Simulation summary

Calculations on a free-standing (110) film of 2 cation layers cut from tetragonal (P42/nmc) HfO2 (indexed on a 3.6 × 3.6 × 5.2 Å cell, with 2 H2O taken up on each face per 26 Å² cell) with r2SCAN+rVV10 (remark: not checked against measurements) yield a Δd_1,2/d_bulk (cation layers counted from the surface, average of both surfaces) of 0.8 %.
Calculations on a free-standing Hf₀.₅Zr₀.₅O₂ slab (parent phase: tetragonal P42/nmc, orientation: (110), cation layers: 6) (indexed using lattice parameters 3.6, 3.6 and 5.2 Å, Hf planes alternating with Zr planes, 2 exchange(s) of type O → 2 F per 26 Å² on each of the two surfaces) with r2SCAN+rVV10 (remark: not checked against measurements; it may have no barrier to the lower form; only metastable) yield a Δd_1,2/d_bulk (cation layers counted from the surface, average of both surfaces) of 5.5 %, a Δd_2,3/d_bulk (cation layers counted from the surface, average of both surfaces) of -1.7 % and a Δd_3,4/d_bulk (cation layers counted from the surface, average of both surfaces) of 0.4 %.